{"compound": "erniggliite (SnTl2As2S6)", "system": "T/K = 300", "method": "r2SCAN+rVV10", "frequency below which phonons contribute 50% of κ_L [cm^-1]": 49, "frequency below which phonons contribute 90% of κ_L [cm^-1]": 271}
{"compound": "Ni3CaCs4F12", "space_group": "R-3m", "system": "T/K = 300", "method": "r2SCAN+U", "frequency below which phonons contribute 50% of κ_L [cm^-1]": 38, "frequency below which phonons contribute 90% of κ_L [cm^-1]": 229}
{"compound": "WAlO4", "space_group": "C2/m", "system": "T/K = 300", "method": "r2SCAN+U", "frequency below which phonons contribute 50% of κ_L [cm^-1]": 98, "frequency below which phonons contribute 90% of κ_L [cm^-1]": 294}
{"compound": "full-Heusler AlMnCo2", "system": "T/K = 300", "method": "r2SCAN meta-GGA", "frequency below which phonons contribute 50% of κ_L [cm^-1]": 144, "frequency below which phonons contribute 90% of κ_L [cm^-1]": 225}